Calculated properties

ScPdCuSn (F4̄3m, no. 216) was studied in r2SCAN, where its states at the Fermi level per eV per atom of its element (Sc 3d) equals 0.68, its states at the Fermi level per eV per atom of its element (Pd 4d) equals 0.15, its states at the Fermi level per eV per atom of its element (Cu 3d) equals 0.086, its states at the Fermi level per eV per atom of its element (Sn 5s) equals 0.021 and its states at the Fermi level per eV per atom of its element (Sn 5p) equals 0.23. Within r2SCAN, Sr₂Pd₄InGe₃ (P4̄m2, no. 115) is found to have a states at the Fermi level per eV per atom of its element (Sr 4d) of 0.49, a states at the Fermi level per eV per atom of its element (Pd 4d) of 0.29, a states at the Fermi level per eV per atom of its element (In 5s) of 0.061, a states at the Fermi level per eV per atom of its element (In 5p) of 0.56, a states at the Fermi level per eV per atom of its element (Ge 4s) of 0.048 and a states at the Fermi level per eV per atom of its element (Ge 4p) of 0.61. Within r2SCAN, Mg₂Sb (P4/nmm, no. 129) is found to have a states at the Fermi level per eV per atom of its element (Sb 5s) of 0.047 and a states at the Fermi level per eV per atom of its element (Sb 5p) of 0.22. ScHfRuRh (P4mm, no. 99) was studied in r2SCAN, where its states at the Fermi level per eV per atom of its element (Sc 3d) equals 0.23, its states at the Fermi level per eV per atom of its element (Hf 5d) equals 0.23, its states at the Fermi level per eV per atom of its element (Ru 4d) equals 0.099 and its states at the Fermi level per eV per atom of its element (Rh 4d) equals 0.31.